Simulation summary

monoclinic gallia, complex formed by a Mg atom occupying a Ga lattice site and a Fe atom occupying a Ga lattice site, charge 0, spin 2, on the Ga site with 6 O at a mean 2.00 Å and the Ga site with 6 O at a mean 2.00 Å, about C1 symmetry, nucleus: Ga with 6 O at 1.92 to 2.11 Å, 3.06 Å from the atom with the most spin; r²SCAN on HSE06 geometries; quadrupole coupling eQVzz/h of ⁶⁹Ga: 13.5 MHz; net spin on the atom (in its Voronoi cell): 0.004 electrons
aluminium nitride, complex formed by a Zr atom occupying an Al lattice site and a Mg atom occupying an Al lattice site, charge -1, spin 1/2, about Cs symmetry, nucleus: N with 3 Al at 1.86 to 1.87 Å and 1 Zr at 2.25 Å, 2.25 Å from the atom with the most spin; DD-PBE0 on HSE06 geometries; isotropic ¹⁴N hyperfine coupling a: -2.66 MHz; axial ¹⁴N hyperfine coupling b (A∥ = a + 2b): 1.49 MHz; quadrupole coupling eQVzz/h of ¹⁴N: 0.33 MHz; net spin on the atom (in its Voronoi cell): 0.052 electrons